Computed values

BEEF-vdW on rev-vdW-DF2 geometries run on bare Ru(0001), ordered monolayer of the thiol C8H18S (R-SH → RS* + ½ H2, R = octyl), 4.54 molecules per nm², 2 per cell (remark: this kind of calculation missed its lab check; such changes were mostly too negative) finished: change in work function after coating (Δφ) = -1.45 eV
optB88-vdW on rev-vdW-DF2 geometries run on bare Co(0001), ordered monolayer of the phosphonic acid C4H11O3P (R-PO(OH)2 → RPO3H* + ½ H2, R = butyl), 3.17 molecules per nm², 1 per cell (remark: this kind of calculation missed its lab check; such changes were mostly too negative; noisy by about 0.05 eV) finished: change in work function after coating (Δφ) = -1.91 eV
rev-vdW-DF2 run on clean (-111) surface of monoclinic HfO2, ordered monolayer of the phosphonic acid C18H39O3P (R-PO(OH)2 → RPO3H* + H*, R = octadecyl, H* on a surface anion), Γ = 2.29 molecules nm⁻², 1/cell (remark: this kind of calculation missed its lab check; such changes were mostly too negative; protons moved, so the layer isn't quite the equation's product) finished: coating-induced work function change Δφ from the vacuum level shift under flat-band conditions = -1.28 eV
optB88-vdW on rev-vdW-DF2 geometries run on bare α-Al2O3(0001), ordered monolayer of the phosphonic acid C10H6F17O3P (R-PO(OH)2 → RPO3H* + H*, R = 1H,1H,2H,2H-perfluorodecyl, H* on a surface anion), 2.56 molecules per nm², 1 per cell (remark: this kind of calculation missed its lab check; such changes were mostly too negative; protons moved, so the layer isn't quite the equation's product; includes a rearrangement of the surface) finished: coating-induced work function change Δφ from the vacuum level shift under flat-band conditions = 1.40 eV